## Be₃AlN₃(101̄7) surface (No. 160)
DFT-r2SCAN results
surface formation energy: 1.69 J/m2